Crystal  Case  Theory  Remark  Result
Ca–Ni pair (neutral atoms, isolated)  lowest electronic state found, relative to the separated-atom limit  scalar-relativistic CCSD(T)  not checked against measurements  V(r = 1.8 Å) -0.187 eV; V(r = 2 Å) -0.711 eV
an isolated pair of neutral F and Pt atoms  lowest electronic state found, relative to the separate atoms  scalar-relativistic Hartree-Fock  not checked against measurements  V(r = 0.25 Å) 6744.3 eV; V(r = 0.3 Å) 4335.7 eV; V(r = 0.35 Å) 2894.2 eV; V(r = 0.4 Å) 2010.7 eV; V(r = 0.45 Å) 1439.3 eV; V(r = 0.5 Å) 1047.0 eV
Cd–Xe pair (neutral atoms, isolated)  lowest electronic state found, relative to the separated-atom limit  scalar-relativistic PBE0  not checked against measurements  V(r = 3.75 Å) 0.039 eV
Na–Cl pair (neutral atoms, isolated)  lowest electronic state found, relative to the separated-atom limit  scalar-relativistic r2SCAN  not checked against measurements  V(r = 1.5 Å) 5.381 eV; V(r = 1.6 Å) 2.164 eV; V(r = 1.8 Å) -1.693 eV; V(r = 2 Å) -3.426 eV
V–Os pair (neutral atoms, isolated)  lowest electronic state found, relative to the separated-atom limit  scalar-relativistic Hartree-Fock  not checked against measurements  V(r = 0.7 Å) 681.7 eV; V(r = 0.8 Å) 385.2 eV; V(r = 0.9 Å) 223.5 eV
F–Br pair (neutral atoms, isolated)  lowest electronic state found, relative to the separated-atom limit  scalar-relativistic MP2  not checked against measurements  V(r = 1.6 Å) -2.463 eV
Ni–Xe pair (neutral atoms, isolated)  lowest electronic state found, relative to the separated-atom limit  scalar-relativistic PBE0  not checked against measurements  V(r = 2.2 Å) 0.727 eV; V(r = 2.4 Å) 0.229 eV; V(r = 2.6 Å) 0.054 eV; V(r = 2.8 Å) 0.000 eV
Ru–Pt pair (neutral atoms, isolated)  lowest electronic state found, relative to the separated-atom limit  scalar-relativistic Hartree-Fock  not checked against measurements  V(r = 0.9 Å) 417.3 eV; V(r = 1 Å) 252.0 eV
Br–Os pair (neutral atoms, isolated)  lowest electronic state found, relative to the separated-atom limit  scalar-relativistic CCSD(T)  not checked against measurements  V(r = 0.5 Å) 3138.0 eV; V(r = 0.6 Å) 1639.7 eV; V(r = 0.7 Å) 922.5 eV; V(r = 0.8 Å) 552.3 eV; V(r = 0.9 Å) 341.9 eV; V(r = 1 Å) 214.6 eV
an isolated pair of neutral V and In atoms  lowest electronic state found, relative to the separate atoms  scalar-relativistic Hartree-Fock  not checked against measurements  V(r = 0.6 Å) 1042.1 eV; V(r = 0.7 Å) 593.9 eV; V(r = 0.8 Å) 361.1 eV; V(r = 0.9 Å) 231.9 eV; V(r = 1 Å) 154.4 eV; V(r = 1.1 Å) 105.2 eV
Ni–Rb pair (neutral atoms, isolated)  lowest electronic state found, relative to the separated-atom limit  scalar-relativistic MP2  not checked against measurements; less sure, as one determinant describes the pair poorly  V(r = 1.8 Å) 2.525 eV; V(r = 2 Å) 0.911 eV
an isolated pair of neutral Rb and Mo atoms  lowest electronic state found, relative to the separate atoms  scalar-relativistic PBE0  not checked against measurements; the basis may hold a barely bound electron too tightly  V(r = 0.35 Å) 6431.0 eV